Simulation summary

Compound & Symmetry & Theory & Electric field gradient Vzz at Ru [×10²¹ V/m²] & Ruthenium electric field gradient (EFG) asymmetry parameter & Magnitude of e²qQ/h at the Ru site [MHz] & Highest-frequency Ru NQR line [MHz] & Electric field gradient Vzz at Br [×10²¹ V/m²] & Bromine electric field gradient (EFG) asymmetry parameter \\
\hline
BrCl2Ru & Ama2 & r2SCAN+rVV10 & 9.94 & 0.03 & 111 & 33.1 & -39.1 & 0.30 \\